Simulation summary

Co₈Ta₃Ti (P4̄m2, no. 115), Zr_Ta (next to 12 Co and 4 Ta), substituted fraction x = 1/6
functional: PBEsol+DMFT
largest screened d-shell local moment in the paramagnetic phase: 0.287 Bohr magnetons
highest instantaneous on-site magnetic moment of the d electrons: 1.621 Bohr magnetons

WNbO₅ (P4/nmm, no. 129)
functional: PBEsol+DMFT
largest screened d-shell local moment in the paramagnetic phase: 0.136 Bohr magnetons
highest instantaneous on-site magnetic moment of the d electrons: 1.430 Bohr magnetons
m*/m_band: 1.071

MoCu₂Br₆ (R3̄, no. 148), nanosheet, 2L
functional: PBEsol+DMFT
largest screened d-shell local moment in the paramagnetic phase: 2.240 Bohr magnetons
highest instantaneous on-site magnetic moment of the d electrons: 2.667 Bohr magnetons

Cr₂MnGeS₆ (R3, no. 146), Sb_S (site 2 of 2), substituted fraction x = 1/18
functional: PBEsol+DMFT
largest screened d-shell local moment in the paramagnetic phase: 3.666 Bohr magnetons
highest instantaneous on-site magnetic moment of the d electrons: 3.818 Bohr magnetons

Heusler AlCo₂Nb (Fm3̄m, no. 225)
functional: PBEsol+DMFT
largest screened d-shell local moment in the paramagnetic phase: 0.576 Bohr magnetons
highest instantaneous on-site magnetic moment of the d electrons: 1.709 Bohr magnetons

VBiMnO₅ (P1, no. 1), Ag_Mn, substituted fraction x = 1/4
functional: PBEsol+DMFT
largest screened d-shell local moment in the paramagnetic phase: 4.817 Bohr magnetons
highest instantaneous on-site magnetic moment of the d electrons: 4.836 Bohr magnetons

InTi₃, (101̄0) thin film, ≈10 Å thick, In → Sn substitution at the outermost In sites
functional: PBEsol+DMFT
largest screened d-shell local moment in the paramagnetic phase: 0.674 Bohr magnetons
highest instantaneous on-site magnetic moment of the d electrons: 1.790 Bohr magnetons
m*/m_band: 1.420

(001) TaTiB₃ surface (Cmcm, no. 63), 7.7 Å thick film
functional: PBEsol+DMFT
largest screened d-shell local moment in the paramagnetic phase: 0.087 Bohr magnetons
highest instantaneous on-site magnetic moment of the d electrons: 1.550 Bohr magnetons
m*/m_band: 1.041

Mn2InTaO6 (R3), F substituting for O (site 1 of 2), 1 in 24
functional: PBEsol+DMFT
largest screened d-shell local moment in the paramagnetic phase: 4.844 Bohr magnetons
highest instantaneous on-site magnetic moment of the d electrons: 4.860 Bohr magnetons

PtCo, (001) thin film, ≈7 Å thick, Pt → Pd substitution at the outermost Pt sites
functional: PBEsol+DMFT
largest screened d-shell local moment in the paramagnetic phase: 1.519 Bohr magnetons
highest instantaneous on-site magnetic moment of the d electrons: 1.857 Bohr magnetons
m*/m_band: 4.082

CoRuMg₂Sb₂ (C2/c, no. 15), neutral V_Co, 24-atom simulation cell
functional: PBEsol+DMFT
largest screened d-shell local moment in the paramagnetic phase: 0.288 Bohr magnetons
highest instantaneous on-site magnetic moment of the d electrons: 1.399 Bohr magnetons

Al₂ZnCu₄Mn (P4/mmm, no. 123)
functional: PBEsol+DMFT
largest screened d-shell local moment in the paramagnetic phase: 3.054 Bohr magnetons
highest instantaneous on-site magnetic moment of the d electrons: 3.287 Bohr magnetons